Calculated properties

Q: What does r²SCAN give for Sr3In2Sn2 (Immm)?
A: The electric field gradient Vzz at In is -3.91 ×10²¹ V/m², the ηQ(In) is 0.33, the In quadrupolar coupling constant CQ (absolute value) is 72.9 MHz, the highest-frequency In NQR line is 12.0 MHz, the electric field gradient Vzz at Sn is -9.08 ×10²¹ V/m² and the ηQ(Sn) is 0.27.

Q: What does r²SCAN give for Ta5NbPt2 (P-4m2)?
A: The bulk modulus is 236 GPa.